Q: What does PBEsol give for BaMnPb2 (I4/mmm)?
A: The volume is 31.0 Å³ per atom.

Q: What does r2SCAN give for Li2CrO2F (C2/m)?
A: The largest spin moment on one atom is 2.830 μB.